Computed values

compound; case; functional; remark; result
interfacial gallium impurity on silicon lattice sites, ZrSi(001) on Si(111); 1.95·10¹⁴ at./cm²; HSE06 hybrid DFT; "the contact is strongly strained; an idealized interface; the same calculation in r2SCAN failed its lab check"; "substitutional impurity energy in the bulk of the silicon, referenced to the principal interfacial site 1.08 eV; energy at the substitutional site in the third Si atomic layer relative to the main interface site 0.54 eV; relative energy (Si site in the 2nd Si atomic layer vs. main interface site) 0.00 eV; E(Si site, bulk ZrSi) − E(main interface site) 0.70 eV"
copper interstitial defect at the interface formed by Si0.5Ge0.5 on the (110) face of silicon; 1.19·10¹⁴ at./cm²; r2SCAN meta-GGA; the alloy is an ordered stand-in; "E_rel of an interstitial in bulk Si vs. the main interface site -0.01 eV; energy difference, interfacial interstitial minus principal interface site 0.00 eV; E(Ge site, bulk Si0.5Ge0.5) − E(main interface site) 0.17 eV; energy change on moving from the main interface site to an interstitial site in the interior of Si0.5Ge0.5 0.20 eV; E(Si site, bulk Si0.5Ge0.5) − E(main interface site) 0.19 eV"
hydrogen interstitial defect at the interface formed by GaP on the (001) face of silicon; 1.69·10¹⁴ at./cm²; HSE06 hybrid DFT; -; "E_rel of an interstitial in bulk Si vs. the main interface site 0.07 eV; energy difference, interfacial interstitial minus principal interface site 0.00 eV; energy change on moving from the main interface site to an interstitial site in the interior of GaP 0.34 eV"
Au/InP junction, Au(001) on InP(001), with C_P at the interface; 1.43·10¹⁴ at./cm²; r2SCAN meta-GGA; "a lone dopant may differ; an idealized interface; this method failed its lab check on Si and Ge"; "E(P site, bulk InP) − E(main interface site) 0.61 eV; energy at the P site in the sixth atomic layer of InP relative to the main interface site 0.40 eV; energy to move the impurity from the main interface site to the P site in the fourth atomic layer of InP 0.17 eV; solute energy relative to the main interface site (substituted for P, second atomic layer on the InP side) 0.00 eV"
bismuth substituted for nitrogen at the interface of In0.25Ga0.75N grown on GaN(0001); 2.85·10¹⁴ at./cm²; HSE06 hybrid DFT; -; "E(N site, bulk GaN) − E(main interface site) 0.66 eV; energy change on moving the impurity from the main interface site to the N site in the first atomic layer of In0.25Ga0.75N 0.00 eV; E(N site, bulk In0.25Ga0.75N) − E(main interface site) 0.07 eV"
C54-TiSi2(311)/Si(111) interface with N substituted for Si; 1.3·10¹⁴ at./cm²; r2SCAN meta-GGA; "another sort of site lies lower; the contact is strongly strained; an idealized interface; this method failed its lab check"; "substitutional impurity energy in the bulk of the silicon, referenced to the principal interfacial site 2.16 eV; E_rel of an interstitial in bulk Si vs. the main interface site 1.97 eV; E(Si site, 6th atomic layer of Si) − E(main interface site) 2.09 eV; energy at the substitutional site in the third Si atomic layer relative to the main interface site 1.57 eV; relative energy (Si site in the 2nd Si atomic layer vs. main interface site) 0.19 eV; relative energy when substituting for Si in the first Si atomic layer (main interface site = 0) 0.80 eV"
Hf in place of Ga at the interface of Au(001) on β-Ga2O3(100); 2.83×10¹⁴ per cm²; r2SCAN meta-GGA; "a lone dopant may differ; an idealized interface; this method failed its lab check on Si and Ge"; "substitutional impurity energy on the Ga site in bulk β-Ga2O3, relative to the main interface site 1.26 eV; site energy difference between substitution for Ga in the sixth atomic layer of beta-Ga2O3 and the main interface site 1.18 eV; substitutional site energy on the Ga site in the fourth atomic layer of β-Ga2O3, relative to the main interface site 1.58 eV; substitutional site energy on the Ga site in the first atomic layer of β-Ga2O3, relative to the main interface site 0.00 eV"
S in place of Ge or Si at the interface of Si0.5Ge0.5 on Si(110); 1.19×10¹⁴ per cm²; HSE06 hybrid DFT; the alloy is an ordered stand-in; "substitutional impurity energy in the bulk of the silicon, referenced to the principal interfacial site 0.10 eV; energy change on moving the impurity from the main interface site to the Ge site in the first atomic layer of Si0.5Ge0.5 0.00 eV; energy difference, interfacial interstitial minus principal interface site -0.28 eV; solute energy relative to the main interface site (substituted for Ge, second atomic layer on the Si0.5Ge0.5 side) 0.02 eV; E(Ge site, bulk Si0.5Ge0.5) − E(main interface site) -0.04 eV"
B substituting for Ge or Si at the Si0.5Ge0.5/Si(001) heterointerface; 1.69·10¹⁴ at./cm²; r2SCAN meta-GGA; the alloy is an ordered stand-in; "substitutional impurity energy in the bulk of the silicon, referenced to the principal interfacial site 0.17 eV; E(Si site, 6th atomic layer of Si) − E(main interface site) 0.14 eV; energy at the substitutional site in the third Si atomic layer relative to the main interface site 0.08 eV; relative energy (Si site in the 2nd Si atomic layer vs. main interface site) 0.05 eV; relative energy when substituting for Si in the first Si atomic layer (main interface site = 0) 0.06 eV; energy change on moving the impurity from the main interface site to the Si site in the first atomic layer of Si0.5Ge0.5 0.00 eV"
interstitial H at the In0.5Al0.5P/In0.5Ga0.5P(001) interface; 1.55·10¹⁴ at./cm²; HSE06 hybrid DFT; -; "energy change on moving from the main interface site to an interstitial site in the interior of In0.5Ga0.5P -0.05 eV; energy difference, interfacial interstitial minus principal interface site 0.00 eV; energy change on moving from the main interface site to an interstitial site in the interior of In0.5Al0.5P 0.03 eV"
Se substituting for As at the TiN(001)/In0.5Ga0.5As(001) interface; 1.44·10¹⁴ at./cm²; HSE06 hybrid DFT; "an idealized interface; the same calculation in r2SCAN failed its lab check on Si and Ge"; "E(As site, bulk In0.5Ga0.5As) − E(main interface site) 1.21 eV; solute energy measured from the principal interface site (substitutional for As, third In0.5Ga0.5As atomic plane) 0.76 eV; energy change on moving the impurity from the main interface site to the As site in the first atomic layer of In0.5Ga0.5As 0.00 eV"
Sb substituting for Ge or Si at the Si0.5Ge0.5/Si(110) heterointerface; 1.19·10¹⁴ at./cm²; r2SCAN meta-GGA; the alloy is an ordered stand-in; "substitutional impurity energy in the bulk of the silicon, referenced to the principal interfacial site -0.02 eV; energy change on moving the impurity from the main interface site to a lattice site in the fifth silicon atomic layer -0.01 eV; energy at the substitutional site in the third Si atomic layer relative to the main interface site 0.00 eV; relative energy (Si site in the 2nd Si atomic layer vs. main interface site) 0.01 eV; relative energy when substituting for Si in the first Si atomic layer (main interface site = 0) 0.02 eV; energy change on moving the impurity from the main interface site to the Ge site in the first atomic layer of Si0.5Ge0.5 0.00 eV"
F as an interstitial at the interface of GeO2 on Ge(001); 1.55×10¹⁴ per cm²; r2SCAN meta-GGA; "a nearly equal site gives another shift; energies inside the insulator are largely the cost of charging the slab; a lone dopant may differ; an idealized interface; this method failed its lab check"; "E_rel of an interstitial in bulk Ge vs. the main interface site 0.94 eV; energy difference, interfacial interstitial minus principal interface site 0.00 eV; E(O site, bulk GeO2) − E(main interface site) 1.23 eV; energy change on moving from the main interface site to an interstitial site in the interior of GeO2 1.78 eV"
S in place of Si at the interface of TiSi(111) on Si(001); 1.12×10¹⁴ per cm²; r2SCAN meta-GGA; "a lone dopant may differ; an idealized interface; this method failed its lab check"; "substitutional impurity energy in the bulk of the silicon, referenced to the principal interfacial site 1.96 eV; substitutional impurity energy in the seventh atomic plane of silicon, referenced to the principal interface site 2.28 eV; energy at the substitutional site in the third Si atomic layer relative to the main interface site 1.21 eV; energy difference, interfacial interstitial minus principal interface site 0.02 eV; relative energy when substituting for Si in the first Si atomic layer (main interface site = 0) 0.61 eV; energy change on moving the impurity from the main interface site to the Si site in the first atomic layer of TiSi 0.18 eV"
Ge(001)/NiGe(001) heterointerface with Si atoms occupying Ge sites; 1.03·10¹⁴ at./cm²; HSE06 hybrid DFT; "the contact is strongly strained; an idealized interface; the same calculation in r2SCAN failed its lab check"; "substitutional impurity energy in the bulk of the germanium, referenced to the principal interfacial site 0.38 eV; energy at the substitutional site in the third Ge atomic layer relative to the main interface site 0.33 eV; energy at the Ge site in the sixth atomic layer of NiGe relative to the main interface site 0.00 eV; E(Ge site, bulk NiGe) − E(main interface site) 0.05 eV"
As in place of Si at the interface of SiO2 on Si(111), graded model; 1.95×10¹⁴ per cm²; r2SCAN meta-GGA; "a nearly equal site gives another shift; energies inside the oxide are probably several eV too high; an idealized interface; this method failed its lab check"; E(O site, bulk SiO2) − E(main interface site) 0.87 eV